HSE06 predicts that ordered Al0.25In0.75N (space group No. 221) has a computed bandgap energy of 1.68 eV.
PBEsol+DMFT predicts that a CaMnNiP2(100) slab (space group No. 119) (5.7 Å thick) has a computed bandgap energy of 0.00 eV.
WC predicts that HfZnGa2 (space group P4/mmm) has a computed bandgap energy of 0.00 eV.
HSE06 gives a Rh5Pt4(001) slab (space group No. 139) (3.8 Å thick) a computed bandgap energy of 0.00 eV.
AM05 gives MoWRu6Ge8 (space group R3) a computed bandgap energy of 0.00 eV.
HSE06+D3 gives HgB2C8N8 (space group No. 164) a computed bandgap energy of 6.46 eV.
PBEsol0 predicts that Sr4NbSb3O14 (space group Cm) has a computed bandgap energy of 3.08 eV.
GW (G0W0 from r²SCAN) predicts that a 2D sheet of ordered W0.5Mo0.5SeTe (space group No. 8) (3-layer stack) has a computed bandgap energy of 1.52 eV.
HSE06 predicts that the (11-20) surface of La6Co2Pd (space group P-31m) (7.0 Å film) has a computed bandgap energy of 0.00 eV.
HSE06 predicts that the (100) surface of RbAuSeS2 (space group C2/c) (12.1 Å film) has a computed bandgap energy of 2.63 eV.
HSE06 predicts that Sc2Ag3 (space group I4/mmm) has a computed bandgap energy of 0.00 eV.
As measured, HfZr2 (phase not stated) has a band gap of 0 eV (a metal, no gap). LDA predicts that HfZr2 (space group No. 191) has a computed bandgap energy of 0.00 eV.